Simulation summary

clean tungsten (110) surface, inhibitor layer of butyltrihydroxysilane (bound by Si(nBu)(OH)3 → SiC4H11O3* + ½ H2), 1.48 nm² supercell | RPBE//r²SCAN+rVV10 (remark: r2SCAN+rVV10 missed its lab check on layers' densities and losses) | reaction energy per newly adsorbed molecule as the surface density rises from 0 to 0.7 molecules/nm² -0.76 eV | reaction energy per newly adsorbed molecule as the surface density rises from 0.7 to 1.3 molecules/nm² -0.68 eV | reaction energy per newly adsorbed molecule as the surface density rises from 1.3 to 2 molecules/nm² -0.60 eV | reaction energy per newly adsorbed molecule as the surface density rises from 2 to 2.7 molecules/nm² -0.40 eV | reaction energy per newly adsorbed molecule as the surface density rises from 2.7 to 3.4 molecules/nm² -1.22 eV | reaction energy per newly adsorbed molecule as the surface density rises from 3.4 to 4 molecules/nm² -0.40 eV
amorphous Si3N4 with 4.3 NH2 and 4.3 NH per nm², inhibitor layer of iodoethane (bound by EtI + H* → C2H5* + HI), 1.16 nm² cell | r²SCAN+rVV10 (remark: this method missed its lab check on layers' densities and losses; one patch of a glass that a learned potential made; the full layer is unfavourable at 200 °C and 100 Pa; the slab has a lower form; this layer may not form) | reaction energy per newly adsorbed molecule as the surface density rises from 4.3 to 5.2 molecules/nm² 0.45 eV | reaction energy per newly adsorbed molecule as the surface density rises from 5.2 to 6 molecules/nm² 0.78 eV
bare Ru(0001), ordered monolayer of the amine C4H11N (R-NH2 → RNH2*, R = butyl) | BEEF-vdW on rev-vdW-DF2 geometries (remark: not checked against measurements; a small difference, which magnifies errors) | differential reaction energy per molecule from 3.97 to 4.54 molecules/nm² (negative = favorable) -1.3 eV | differential reaction energy per molecule from 4.54 to 5.29 molecules/nm² (negative = favorable) -0.6 eV
Si(100)-(2×1) with H-Si-Si-H surface dimers (one H per dimer atom), inhibitor layer of butanal (bound by butanal + H* → C4H9O*), 1.18 nm² supercell | rev-vdW-DF2//r²SCAN+rVV10 (remark: r2SCAN+rVV10 missed its lab check on layers' densities and losses; this layer may not form) | reaction energy per newly adsorbed molecule as the surface density rises from 0 to 0.8 molecules/nm² -1.77 eV | reaction energy per newly adsorbed molecule as the surface density rises from 0.8 to 1.7 molecules/nm² -1.79 eV | reaction energy per newly adsorbed molecule as the surface density rises from 1.7 to 2.5 molecules/nm² -1.83 eV | reaction energy per newly adsorbed molecule as the surface density rises from 2.5 to 3.4 molecules/nm² -1.95 eV | reaction energy per newly adsorbed molecule as the surface density rises from 3.4 to 4.2 molecules/nm² -1.72 eV | reaction energy per newly adsorbed molecule as the surface density rises from 4.2 to 5.1 molecules/nm² -1.94 eV
OH-covered wurtzite CoO(0001) (5.7 bridging OH/nm²) as a model for the native oxide on Co, inhibitor layer of acetic acid (bound by AcOH + OH* → C2H3O2* + H2O), 1.40 nm² supercell | optB88-vdW//r²SCAN+rVV10 (remark: r2SCAN+rVV10 missed its lab check on layers' densities and losses; this method nearly closes the oxide's gap) | reaction energy per newly adsorbed molecule as the surface density rises from 4.3 to 5 molecules/nm² -1.10 eV | reaction energy per newly adsorbed molecule as the surface density rises from 5 to 5.7 molecules/nm² -1.00 eV
bare Cu(111), ordered monolayer of the amine C10H6F17N (R-NH2 → RNH2*, R = 1H,1H,2H,2H-perfluorodecyl) | BEEF-vdW on rev-vdW-DF2 geometries (remark: not checked against measurements; a small difference, which magnifies errors) | differential reaction energy per molecule from 2.60 to 3.04 molecules/nm² (negative = favorable) -1.3 eV | differential reaction energy per molecule from 3.04 to 3.64 molecules/nm² (negative = favorable) -0.8 eV
clean molybdenum (110) surface, inhibitor layer of diethyl sulfide (bound by Et2S → C2H5S* + C2H5*), 1.54 nm² supercell | RPBE//r²SCAN+rVV10 (remark: r2SCAN+rVV10 missed its lab check on layers' densities and losses) | reaction energy per newly adsorbed molecule as the surface density rises from 0 to 0.7 molecules/nm² -2.16 eV | reaction energy per newly adsorbed molecule as the surface density rises from 0.7 to 1.3 molecules/nm² -1.91 eV | reaction energy per newly adsorbed molecule as the surface density rises from 1.3 to 2 molecules/nm² -1.36 eV | reaction energy per newly adsorbed molecule as the surface density rises from 2 to 2.6 molecules/nm² -0.99 eV | reaction energy per newly adsorbed molecule as the surface density rises from 2.6 to 3.3 molecules/nm² 1.66 eV
amorphous HfO2 with 6.7 OH per nm², inhibitor layer of imidazole (bound by imidazole + OH* → C3H3N2* + H2O), 1.19 nm² cell | rev-vdW-DF2//r²SCAN+rVV10 (remark: r2SCAN+rVV10 missed its lab check on layers' densities and losses; one patch of a glass that a learned potential made) | reaction energy per newly adsorbed molecule as the surface density rises from 0 to 0.8 molecules/nm² 0.12 eV | reaction energy per newly adsorbed molecule as the surface density rises from 0.8 to 1.7 molecules/nm² 0.49 eV | reaction energy per newly adsorbed molecule as the surface density rises from 1.7 to 2.5 molecules/nm² 0.02 eV